First-principles data

Calculations on the (010) surface of Y3RhSi3 (C2/m) (ending in Y3RhSi3 over Y3RhSi3) with DFT (r2SCAN) yield a WF of 3.75 eV.

With DFT (r2SCAN), we obtain for migration of the Fe interstitial in MoS<sub>2</sub> (molybdenum sulfide) (P6<sub>3</sub>/mmc) (bulk 2H, net charge 0, unpaired electrons: 2) (remark: By the program's test, r2SCAN's top is a crossing of two electronic states, and not a smooth saddle; In r2SCAN, at the highest saddle, 1.0 electrons are in levels that lie above the host's conduction edge or under 0.15 eV below it, so they may be the host's, and the defect may not hold this charge there) an energy barrier for migration within the (0 0 1) plane of 0.63 eV and an upper bound on the 3D migration barrier of 3.61 eV.

Calculations on a N-for-Te substitution (N_{Te}) in SnHgAg2Te2S2 (C2) (in the growth that favours it most) with r2SCAN+rVV10 with HSE06 band edges yield an energy of defect formation with the Fermi level at the gap centre of 3.62 eV.

Calculations on the (011) face of SrS<sub>3</sub> (strontium sulfide) (Aea2) (terminated by Sr over 2 S) with r2SCAN+rVV10 yield a WF of 4.30 eV.

Calculations on the (010) face of CaV<sub>2</sub>O<sub>4</sub> (calcium vanadium oxide) (P2<sub>1</sub>/c) (terminated by O over O and Ca, from the bulk band edges) with hybrid DFT (HSE06) yield an electron affinity (EA) of 2.47 eV.

Calculations on the (10-1) face of Ca<sub>3</sub>Al<sub>2</sub>TiO<sub>8</sub> (calcium aluminum titanium oxide) (P2<sub>1</sub>) (terminated by CaAl over O, from the bulk band edges) with DFT (r2SCAN) yield an electron affinity (EA) of 1.71 eV.

Calculations on the (11-20) face of YCo(CN)<sub>6</sub> (P6<sub>3</sub>/mmc) (terminated by 2 C over 2 N and YCoC<sub>2</sub>N<sub>2</sub>) with DFT (r2SCAN) yield a surface energy of 0.79 J/m2.

Calculations on an As-on-C substitution (As<sub>C</sub>) in 3C-SiC (F-43m) (at the defect's most favorable μ limit) with r2SCAN with HSE06 band edges (remark: further charges may be stable) yield an energy of defect formation with the Fermi level at the gap centre of 2.32 eV.

With DFT (r2SCAN), we obtain for the (10-11) face of AgZnAl<sub>2</sub> intermetallic (R-3m) (terminated by half a plane of Zn over Al) a direction-averaged surface stress (tensile positive) of 1.4 N/m.

Calculations on a neutral Al vacancy in Au2HfAl (Fm-3m) (Al-rich) with DFT (r2SCAN) (remark: ends as Au on Al's site beside a vacancy of Au) yield a defect formation energy of 0.74 eV.

Calculations on a Mg-on-Al substitution (Mg<sub>Al</sub>) in ZnAl<sub>2</sub>GeN<sub>4</sub> (I-42m) with r2SCAN with HSE06 band edges (remark: further charges may be stable) yield an unpaired electron count at charge 0 of 1 and an unpaired electron count at charge -1 of 0.00.

With DFT (r2SCAN), we obtain for the (100) surface of PtSi (P4/nmm) (ending in half a plane of PtSi over PtSi) a change in distance of the outermost Pt atoms from the slab midplane on relaxation of -0.30 Å and a change in distance of the outermost Si atoms from the slab midplane on relaxation of -0.23 Å.